First-principles data

Formula  Space group  Case  Functional  Remark  Result
amorphous HfO2  -  reaction Hf-O + NH3 → Hf-NH2 + H-O of one molecule with one Hf-O bond, mean over 3 typical bonds  r2SCAN on r2SCAN+rVV10 geometries  the same calculation in r2SCAN+rVV10 missed its lab check on reaction energies; a learned potential made the glass; the search is unsure in glasses with a metal; at some sites the attacked bond doesn't fully break  net reaction energy E_rxn (reference: molecule in vacuum and empty glass matrix, negative values favorable) 1.93 eV
a-In–Ga–Zn–O with cation ratio In:Ga:Zn = 2:1:2  -  O atom (bonded to 1 In, 1 Ga and 1 Zn; 2.64 Å from the defect) at an O vacancy holding one H (charge -1; as H on metal; the missing O was bonded to 2 Ga and 1 Zn; nearest metals Zn at 1.7 Å, Ga at 1.8 Å, Ga at 2.6 Å, Zn at 2.9 Å and In at 3.2 Å)  r2SCAN  not checked against measurements; a learned potential made the glass; it may ionize in a larger cell; metals trap two of the electrons, and in HSE06 such forms are almost never as stable as charge +1; includes a lasting rearrangement of the glass; without the cell's charged background, about 0.2 eV higher per unit of positive charge; with the core hole its sign may differ  O 1s binding energy shift without final-state effects, relative to the O average in the defect-free film -0.04 eV; initial-state O 1s core-level shift (CLS) from the same atom's binding energy in the pristine structure 0.00 eV
PdAl  P213, cubic  Pd(Al) defect  PBEsol + dilute-defect thermodynamics  not checked against measurements  Arrhenius formation energy at 300 °C at exact stoichiometry 1.59 eV; Arrhenius formation energy at 300 °C in Al-rich material (0.2 at.% excess Al) 3.18 eV; Arrhenius formation energy at 300 °C in Pd-rich material (0.2 at.% excess Pd) 0.00 eV
phosphorus–germanium neutral-atom pair in isolation  -  zero of energy at infinitely separated atoms, lowest electronic state obtained  scalar-relativistic PBE0  not checked against measurements  interaction energy at a separation of 1.8 Å -2.137 eV; interaction energy at a separation of 2 Å -3.085 eV
gas-phase reaction Al(NEtMe)3 + NH3 → Al(NH2)(NEtMe)2 + HNEtMe  -  -  ωB97M(2)//PBE0-D3(BJ)  not checked against measurements  enthalpy change of the reaction at 298 K -5.3 kJ/mol
Hf0.5Zr0.5O2:Ga (Pca2₁, 6.25% cation-site substitution, 1.56% of O sites vacant for charge balance)  -  (111)-oriented film at -1% epitaxial strain, biaxial, one Hf15Zr15Ga2O63 special quasirandom structure, uniform switching through the t-phase  r2SCAN+rVV10  not checked against measurements; the tetragonal structure is distorted  switching barrier E_b 43.6 meV per formula unit; reaction energy of polarization switching, E_final − E_initial, without dopant rearrangement 34.3 meV per formula unit; ½ΔP on switching, c-axis component 45.5 μC/cm²; spontaneous polarization P_s perpendicular to the film plane 26.9 μC/cm²
clean NiAl(110)  -  Al atom (bonded to 3 Cl, and to Ni of the surface) of intact adsorbed AlCl3, areal coverage of 1.08 per square nanometer  r2SCAN ΔSCF on r2SCAN+rVV10 geometries  its lab check passed, but had no case like this  Al 2p3/2 binding energy shift relative to the substrate peak 1.52 eV; ΔBE_initial(Al 2p3/2) vs. substrate peak 1.08 eV; relaxation contribution to the Al 2p3/2 chemical shift with respect to the substrate peak 0.44 eV
amorphous Ga2O3  -  O atom (bonded to 4 Ga at 1.86 to 2.13 Å), quenched sample no. 1, free of defects  r2SCAN with semicore states  such values missed their lab check; a learned potential made the glass  ¹⁷O NMR quadrupolar coupling parameter C_Q 3.09 MHz
reaction N2H4* → 2 NH2* on Ru(0001) precovered with 1.3 PhEt per nm²  -  1.59 nm² cell, PhEt: ethylbenzene  RPBE//rev-vdW-DF2  -  energy barrier for the surface reaction from the adsorbed initial state 0.32 eV; E_TS − E(separately adsorbed products) 1.98 eV
2H-MoSe2  P63/mmc  La on Mo's site  DD-RSH-CAM  the carriers may be the host's own; not converged with the cell's size; this method missed its lab check on levels  zero-phonon line energy E_ZPL for capture of an electron by the defect with charge 0 0.98 eV; Franck–Condon shift for electron capture at charge 0 0.03 eV; emission peak energy for radiative electron capture in charge state 0 0.95 eV; free-to-bound emission linewidth at 300 K (electron capture in charge state 0) 0.09 eV
gas-phase ion-pair formation e⁻ + BH(NMe2)2 → BH(NMe2)⁺ + NMe2⁻ + e⁻  -  -  B2GP-PLYP-D3(BJ)//ωB97X-D3(BJ)  not checked against measurements  thermodynamic threshold (T = 0 K) 10.60 eV
OH- and H-passivated Ge(100)-2×1 (one of each per dimer, OH lining one side of the row and H the other)  -  Hf atom (in C6H18HfN3; bonded to 3 N, and to O of the surface) of the adsorbed product of the step O-H* + Hf(NMe2)4 → O-Hf(NMe2)3* + HNMe2, areal coverage of 0.78 per square nanometer  HSE06 ΔSCF on r2SCAN+rVV10 geometries  its lab check passed, but had no case like this; its calibration, in a metal, may not carry over; the product may have lower forms; less sure for a transition metal in a compound  binding energy E_b of the hafnium 4f7/2 level with respect to the vacuum level of the surface without adsorbates (calibrated to one measured line) 19.89 eV
[Zn(C3H4N2)2(H2O)4]²⁺ in aqueous solution  -  octahedral, singlet, ligand bound by 2 ring N, protonated at ring N ×2; ligand, in any protonation state: pyrazole  ωB97M-V/SMD//B3LYP-D4 with 12 explicit outer waters  -  net IAO charge on the outer-sphere waters 0.47 e
clean W(110) surface  -  C atom (bonded to 3 H and C; one of 2 alike) of intact adsorbed iPrOH, areal coverage of 0.88 per square nanometer  PBEsol ΔSCF on r2SCAN+rVV10 geometries  not checked against measurements; the hole is probably overscreened in this small cell  core-level C 1s binding-energy shift (relative to C bonded to 3 H and C in gaseous iPrOH, after adding the adsorbate-free surface's work function) -0.51 eV
a-SiO2 surface, OH coverage 4.1 nm⁻²  -  reaction O-H* + SiH3(NSi2H6) → O-SiH2(NSi2H6)* + H2 (first ligand exchange), periodic surface cell, 1.45 nm²  transition-state theory on ωB97M-V//r2SCAN+rVV10  r2SCAN+rVV10 missed its lab check on barriers; one patch of a glass that a learned potential made  base-10 logarithm of the per-site rate (s⁻¹, per free site) of barrier crossing from the gas at 1 Torr and 100 °C -12.5; base-10 logarithm of the per-site rate (s⁻¹, per free site) of barrier crossing from the gas at 1 Torr and 200 °C -10.1; base-10 logarithm of the per-site rate (s⁻¹, per free site) of barrier crossing from the gas at 1 Torr and 300 °C -8.4; base-10 logarithm of the per-site rate (s⁻¹, per free site) of barrier crossing from the gas at 1 Torr and 400 °C -7.3; log k (base 10, s⁻¹) referenced to the adsorbed state, T = 100 °C -9.8; log k (base 10, s⁻¹) referenced to the adsorbed state, T = 200 °C -5.3
gas-phase reaction IrH(PF3)4 + NH3 → Ir(NH2)(PF3)4 + H2  -  -  CCSD(T)//PBE0-D3(BJ)  not checked against measurements; a lower saddle may have been missed; the barrier from the reactants' complex may be much higher  one-step activation enthalpy at 298 K relative to the separated reactants 328.0 kJ/mol